First-principles data

Experiment gives Ga0.5In0.5As (alloy, F-43m) a band gap of 0.72 eV (polycrystal, 300 K, direct, n = 5e16 to 2.5e18 cm-3, photoconductivity). Within r²SCAN, As2GaIn (#26) is found to have a calculated band gap E_g of 0.36 eV. Within LDA, the (11-20) surface of Na2TiTeO6 (R-3) (8.1 Å film) is found to have a calculated band gap E_g of 1.95 eV. The (100) surface of Y2RhNiAl (Imm2) (8.2 Å film) was studied in HSE06, where its calculated band gap E_g equals 0.00 eV. Sn3Y5 (#140) was studied in HSE06, where its calculated band gap E_g equals 0.00 eV.